barium tantalum tin oxide (Ba2TaSnO6) (space group Fm-3m, No. 225) | SCAN+rVV10 | formation energy -2.86 eV per atom
intermetallic Sc3Ti2GaCo6 (space group Immm, No. 71) | GGA-PBEsol | energy of mixing from ScTiCo2 and ScGaCo2 in the Fm-3m structure 2.320 meV/atom | Poisson's ratio (Hill average) 0.322 | longitudinal speed of sound in a polycrystal 5.883 km/s | transverse speed of sound in a polycrystal 3.017 km/s | elastic Debye temperature 424.4 K